Simulation summary

At the DFT (r2SCAN) level, Y4Zr3O12 [P1] (temperature: 300) shows a highest directional κL at 300 K (r2SCAN) of 3.68 W/(m K), an average LTC at 300 K excluding isotope scattering, from r2SCAN Boltzmann transport calculations of 3.21 W/(m K), a relative weight of four-phonon processes in the scattering of heat-conducting phonons at 300 K (r2SCAN Boltzmann transport) of 11.3 %, a Λ at κ_cum/κL = 0.5 (r2SCAN phonon BTE, 300 K) of 30.7 nm, a phononic thermal conductivity κph parallel to the crystallographic a axis at 300 K from the BTE at the r2SCAN level of 2.98 W/(m K) and a lattice thermal conductivity along the b axis at 300 K (BTE, r2SCAN) of 3.48 W/(m K).

At the DFT (r2SCAN) level, monoclinic Ga2Sr3As4 [C2/c] shows a highest directional κL at 300 K (r2SCAN) of 1.70 W/(m K).

At the DFT (r2SCAN) level, trigonal AlGaN2 [P3m1] shows a highest directional κL at 300 K (r2SCAN) of 212.93 W/(m K).

At the DFT (r2SCAN) level, monoclinic Ca2Si5N8 [Cc] shows a highest directional κL at 300 K (r2SCAN) of 7.54 W/(m K).

At the DFT (r2SCAN) level, monoclinic strontium dialuminate [C2/c] shows a highest directional κL at 300 K (r2SCAN) of 10.96 W/(m K).

At the DFT (r2SCAN) level, rhombohedral Sr7SnB6O18 [R-3] shows a highest directional κL at 300 K (r2SCAN) of 1.29 W/(m K).

At the DFT (r2SCAN) level, rhombohedral AlCdSbTe [R3m] shows a highest directional κL at 300 K (r2SCAN) of 9.79 W/(m K).

At the DFT (r2SCAN) level, orthorhombic calcium orthogermanate [Pnma] shows a highest directional κL at 300 K (r2SCAN) of 8.07 W/(m K).